First-principles data

crystal & symmetry & theory & result & measured \\
\hline
C$_{13}$H$_{11}$NO$_3$S & P-1 & r²SCAN+rVV10 & electron m* at 4° relative to the a axis 20 mₑ & - \\
molybdenum(VI) nitride trichloride & P-1 & r²SCAN+rVV10 & B/G 1.92; longitudinal wave speed c$_L$ 2.88 km/s; transverse sound velocity 1.60 km/s; mean sound velocity v$_m$ 1.78 km/s; Θ$_D$ 183 K; amorphous limit of the lattice thermal conductivity 0.40 W/(m K) & - \\
Mn$_3$NiRh$_4$ & Pmmm & DFT-r2SCAN & average Bader charge of Mn 0.78 e; average Bader charge of Ni 0.06 e; average Bader charge of Rh -0.60 e & - \\
Mo2NiPd6 & Fmmm & DFT-r2SCAN & intraband plasma frequency 3.47 eV; v$_F$,rms 2.84 ×10⁵ m/s; λ × ρ$_0$ 13.7 ×10⁻¹⁶ Ω m²; lowest free-carrier plasma energy 3.11 eV; ω$_p$,max 3.79 eV; product of bulk resistivity and mean free path (ρ$_{0λ}$) along the optimal axis 11.6 ×10⁻¹⁶ Ω m² & - \\
Y$_2$MgRu$_3$ & P6$_3$/mmc & DFT-r2SCAN & main component V$_{zz}$ of the EFG tensor at Ru 3.17 ×10²¹ V/m²; quadrupole asymmetry parameter for ruthenium 0.99; size of the Ru NMR quadrupolar coupling C$_Q$ 35.2 MHz; max. NQR freq. (Ru) 9.33 MHz & - \\
CoRe$_2$O$_8$·4H$_2$O & P-1 & r²SCAN+U+rVV10 shifted to the HSE06 gap & refractive index at 589 nm for light polarized at 35° to b 1.84; RI at 589 nm (51° from the c axis) 1.88; index of refraction at 589 nm along another principal axis inclined at 51° to c 1.90 & - \\
TaTe$_3$ & Cmcm & r²SCAN+rVV10 & Ta 5d partial density of states at the Fermi level per eV per Ta atom 0.51; Te 5s partial density of states at the Fermi level per eV per Te atom 0.019; Te 5p partial density of states at the Fermi level per eV per Te atom 0.37 & - \\
BaSr9Ca4 & P63/mmc & DFT-r2SCAN & maximum sphere-projected spin moment 0.59 μ_B & - \\
CaSi$_7$N$_{10}$ & Pc & DFT-r2SCAN & energy spacing of the two uppermost valence bands 0.00 eV & - \\
quasi-skutterudite Sr$_3$Rh$_4$Sn$_{13}$ & Pm-3n & DFT-r2SCAN & calculated E$_g$^SOC 0.00 eV & band gap = 0 eV (cP40, a metal, no gap) \\
C$_6$H$_4$CsNO$_3$ & P2$_1$/c & r²SCAN + SOC & spin-orbit-induced spin splitting in the valence band 0.00 meV; valence-band linear Rashba/Dresselhaus spin-splitting coefficient 0.00 eV Å; CB spin splitting 0.00 meV; spin-splitting coefficient α for conduction electrons 0.00 eV Å & - \\
Nd3Ni2Sn7 & Cmmm & DFT-r2SCAN & volume per atom 24 Å3/atom & - \\
Mg$_3$NF$_3$ & Pm-3m & DFT-r2SCAN & average Bader charge of Mg 1.75 e; average Bader charge of N -2.40 e; average Bader charge of F -0.94 e & - \\
C$_{12}$H$_{16}$O$_2$ & P-1 & r²SCAN+rVV10 & effective electron mass along a direction 2° from [010] 1.8 mₑ; effective electron mass at 3° to the a* axis 4.2 mₑ; effective electron mass at 5° to the ab-plane normal 19 mₑ & - \\
LiBa$_2$Ge$_3$ & Fddd & DFT-r2SCAN & energy spacing of the two uppermost valence bands 0.36 eV & - \\
AuBa$_2$N$_2$ & C2/c & DFT-r2SCAN & d$_{NN}$(N–N) 1.27 Å; minimum barium–nitrogen bond distance d$_{min}$ 2.61 Å; minimum barium–gold bond distance d$_{min}$ 3.36 Å & - \\
BaNd$_2$Mo$_4$O$_{16}$ & C2/c & DFT-r2SCAN & elastic tensor component C$_{11}$ 95.4 GPa; elastic tensor component C$_{12}$ 40.2 GPa; elastic tensor component C$_{13}$ 22.7 GPa; elastic tensor component C$_{22}$ 122 GPa; elastic tensor component C$_{23}$ 37.3 GPa; elastic tensor component C$_{33}$ 68.9 GPa & - \\
RaSrCrAmO$_6$ & C2/c & r²SCAN+U & magnitude of the spin contribution to the chromium magnetic moment in the presence of SOC 2.45 μ_B; magnitude of the spin contribution to the americium magnetic moment in the presence of SOC 3.63 μ_B; net μ$_{spin}$ (SOC) 0.86 μB per formula unit & - \\
Mo$_2$(PO$_4$)$_3$ & P1 & r²SCAN+U & 4d-projected electron count per Mo site in the occupied bands 3.6; Mo 4d-band center vs. VBM (occupied states) -4.74 eV; 3p-projected electron count per P site in the occupied bands 1.0; P 3p-band center vs. VBM (occupied states) -6.59 eV; 2p-projected electron count per O site in the occupied bands 5.0; O 2p-band center vs. VBM (occupied states) -4.40 eV & - \\
NaTi$_2$(P$_2$O$_7$)$_2$ & P1 & r²SCAN+U shifted to the HSE06 gap & RI at 589 nm (40° from the c axis) 1.60; refractive index at 589 nm for light polarized at 37° to b 1.66; n(589 nm) at 35° from the a axis 1.76 & - \\
Ti$_3$Nb$_3$Si$_4$ & Amm2 & DFT-r2SCAN & abs. cross section per particle volume (small sphere in water, 400–700 nm) 13 μm²/μm³; abs. cross section per particle volume (small sphere in water, 700–1350 nm) 4.5 μm²/μm³ & - \\
Na$_5$Ga$_3$F$_{14}$ & P2$_1$/c & DFT-r2SCAN & formation energy -3.0 eV atom⁻¹ & - \\
americium disulfide & P2$_1$/c & DFT-r2SCAN & mean Bader atomic volume of americium 19.1 Å^3; mean Bader atomic volume of sulfur 22.4 Å^3 & - \\
Na3Cr2US6 & C2/m & DFT-r2SCAN & density of states at the Fermi level 0.082 per eV per atom & - \\